Computed values

Na2BaUOS4 (space group Imm2) by r²SCAN → magnetic moment 0.00 μB/atom
IrSnAs (space group P21/c, No. 14) by HSE → magnetic moment 0.00 μB/atom
BaMg2IrH8 (space group Pmmm) by r²SCAN → magnetic moment 0.00 μB/atom
YbAuIn (space group P-62m, No. 189) by r²SCAN → magnetic moment 0.00 μB/atom
SrPbAlNbO6 (space group Imm2, No. 44) by r²SCAN → magnetic moment 0.00 μB/atom
SrPtAs (space group P213, No. 198) by GGA-PBEsol → magnetic moment 0.00 μB/atom
Ti3Pd8In5 (space group Pm-3m, No. 221) by r²SCAN → magnetic moment 0.00 μB/atom
trisulfur dibromide (S3Br2) (space group P2/c, No. 13) by r2SCAN+rVV10 → magnetic moment 0.00 μB/atom